{"formula": "gaseous MgHEt", "case": "name: ethylhydridomagnesium", "xc": "binary-encounter-Bethe (BEB) theory on G0W0 levels//ωB97X-D3(BJ)", "remark": "this method missed its lab check", "σ_max (total electron-impact ionization) [Å²]": 10.2}